At the LDA (VWN) level, Ca2InO6W (space group Fm-3m) (in the Ba2WInO6 lattice) (remark: doubtful: the average over energy may be far from the value at the Fermi level itself, and can even change the other way) shows a DOS near EF (about ±0.2 eV) of 0.730 states/eV per atom.

At the LDA level, NbV6W (space group P4/mmm) shows a DOS near EF (about ±0.2 eV) of 1.645 states/eV per atom.

At the HSEsol level, HgSeTeZn (space group R3m) shows a calculated minimum direct band gap of 0.532 eV.

At the PBEsol level, TaNbCo4Al2 (space group P4/mmm) shows a DOS near EF (about ±0.2 eV) of 0.414 states/eV per atom, a highest spin magnetic moment among all atomic sites of 0.984 Bohr magnetons, an E_MAE (easy axis > 0) of 0.016 meV/atom, a MCA energy density (+ easy axis, − easy plane) of 0.204 MJ/m³ and an element-resolved orbital moment for the most magnetic element of 0.044 Bohr magnetons.

At the LDA level, Cd3HfRh8 (space group P3m1) shows a DOS near EF (about ±0.4 eV) of 0.802 states/eV per atom.

According to HSE06, As4BCs6Ga (space group C2) has an electron effective mass of 0.34 m0.

At the r2SCAN+rVV10+SOC level, In5Te6 (space group C2/m) (-4.5% (010) biaxial strain) shows a DOS near EF (about ±0.4 eV) of 0.271 states/eV per atom, a strain energy of 31.59 meV/atom and an avg. in-plane stress (+ = tension) of -3.917 GPa.

According to rigid-ion Morse (force field), K2NiF4-type strontium orthostannate (space group I4/mmm) has an average volume per atom of 15.0 Å³/atom.

According to r2SCAN, Hf2RhNi3Al2 (space group P3m1) has an average volume per atom of 14.7 Å³/atom.

At the MACE-MPA-0 (machine-learned potential) level, Hf3FeCo2 (space group P-3m1) shows a lowest zone-centre optic mode frequency (negative when imaginary) of 65.42 cm^-1.

According to PBEsol, Ag2CuInS4 (space group I-42m) ((001) in-plane biaxial strain of +1.6%, no out-of-plane cell relaxation) has a strain energy of 4.577 meV/atom and an avg. in-plane stress (+ = tension) of 2.162 GPa.

According to HSE06, ScSF (space group P63/mmc) has a calculated band gap of 2.56 eV.